Simulation summary

According to DFT (PBEsol), Ti4S5O (C2, monoclinic) (remark: doubtful: the cell and its end members may not have kept one structure) has a mixing energy relative to Ti2O3 and Ti2S3 in the Immm structure of 97.28 meV atom⁻¹.